First-principles data

BeAl<sub>2</sub>S<sub>4</sub> (space group Pc); r2SCAN meta-GGA; calculated band gap 4.0 eV
NiS<sub>4</sub> (space group P2/m); HSE06+D3; calculated band gap 0.0 eV
Pt<sub>5</sub>P<sub>2</sub> (space group C2/c), spin polarisation off; DFT (PBE); calculated band gap 0.0 eV
BaSi3P2Se4 (space group C2/c); r2SCAN+rVV10; calculated band gap 2.0 eV
Ba<sub>2</sub>BiAt (space group R-3m); HSE06 hybrid DFT; calculated band gap 1.4 eV
BeSiN<sub>2</sub> (space group P2<sub>1</sub>/c); r2SCAN meta-GGA; calculated band gap 5.8 eV
Li<sub>6</sub>NCl<sub>3</sub> (space group R3m); r2SCANh; calculated band gap 2.4 eV
LiCaIr (space group F-43m); HSE06 hybrid DFT; calculated band gap 0.6 eV
Hf2CN (space group P4/mmm); r2SCAN meta-GGA; calculated band gap 0.0 eV
Ti<sub>3</sub>C<sub>2</sub>O<sub>2</sub> (space group R-3m); HSE06 hybrid DFT; calculated band gap 0.0 eV
K<sub>2</sub>H<sub>4</sub>Si<sub>3</sub>B<sub>2</sub>O<sub>12</sub> (space group Fdd2); HSE06 hybrid DFT; calculated band gap 7.5 eV
Li2PdCl4 (space group C2/m); HSE06 hybrid DFT; calculated band gap 2.3 eV
barite-type BaBeF<sub>4</sub>; DD-r2SCANH with spin-orbit coupling; calculated band gap 13.5 eV
K<sub>2</sub>NiP<sub>2</sub> (space group Cmcm); r2SCANh; calculated band gap 1.5 eV
BeAl3SiN5 (space group P1); HSE06 hybrid DFT; calculated band gap 6.3 eV
ThMgGa (space group I4/mmm); r2SCAN meta-GGA; calculated band gap 0.0 eV